Computed values

1. GaAl3P2Sb2 (Cm), Ge substituting for P (next to 2 Al and 2 Ga), 1 in 12: MACE-MPA-0 (machine-learned potential) substitution energy 1.2 eV
2. Rh3Ni (I4/mmm), (100) surface, 5.6 Å film: PBEsol+DMFT calculated band gap 0.0 eV
3. YFeIrSi2(100) surface (No. 119), 4.0 Å slab: N12 density of states within about 0.2 eV of the Fermi level 0.931 states/eV per atom, spin polarisation near the Fermi level -19.39 %, largest spin moment on one atom 2.249 μB
4. InAl4Sb5 (I-4m2), (100) surface, 8.8 Å film: HSE06 hybrid DFT calculated band gap 1.2 eV